Calculated properties

Calculations on cubic Sc-Ni-Zn compound ScNi4Zn (#216) with PBEsol yield a N(E) within ~0.2 eV of EF of 0.651 states/eV per atom, a shear modulus (VRH average) of 77.78 GPa, a Hill Young's modulus EH of 202.8 GPa, a C11 of 254.8 GPa, a C12 of 130.6 GPa and a C44 of 90.42 GPa.
With HSE12, we obtain for PbGe7 (P-4m2) a N(E) within ~0.2 eV of EF of 0.008 states/eV per atom, a shear modulus (VRH average) of 47.25 GPa, a Hill Young's modulus EH of 114.2 GPa, a C11 of 135.4 GPa, a C12 of 18.80 GPa and a C13 of 41.28 GPa.
Calculations on Mg2Hf2AsP3 (Pm) with r²SCAN+D3(BJ) yield a N(E) within ~0.2 eV of EF of 0.134 states/eV per atom.
Calculations on rhombohedral tantalum carbide Ta2C (#166) (constrained to the Zr2C lattice) with HSEsol yield a N(E) within ~0.2 eV of EF of 0.396 states/eV per atom and a ⟨vF⟩ of 3.279 10⁵ m/s.